First-principles data

Formula & System & Method & Remark & Result \\
\hline
germanium interstitial in amorphous W$_{36}$Si$_{14}$N$_{50}$ & relaxation started from the biggest holes in the network, averaged over sites & RPBE on r²SCAN geometries & the same calculation in r2SCAN missed its lab check; a learned potential made the glass; the glass settled further at some sites; single hops understate the barrier to diffusion & minimum migration energy for one hop 1.08 eV; solution energy at the saddle point of the lowest-barrier hop, relative to bulk Ge 1.87 eV \\
zinc interstitial in amorphous W$_{36}$Si$_{14}$N$_{50}$ & relaxation started from the biggest holes in the network, averaged over sites & RPBE on r²SCAN geometries & the same calculation in r2SCAN missed its lab check; a learned potential made the glass; some hops end in hardly any well; single hops understate the barrier to diffusion & minimum migration energy for one hop 0.99 eV; solution energy at the saddle point of the lowest-barrier hop, relative to bulk Zn 1.62 eV \\